Simulation summary

Q: What does RPBE give for diffusion of W along the Σ3 (111) symmetric tilt grain boundary with a [1-10] tilt axis in bcc Mo (remark: the same calculation in r2SCAN missed its lab check)?
A: The energy of substitutional W relative to the lowest-energy W configuration there is 0.00 eV, the substitutional tungsten–molybdenum vacancy pair energy relative to the most stable tungsten state there is 1.04 eV and the ΔE of the W interstitial or interstitialcy vs. the most stable W configuration there is 1.10 eV.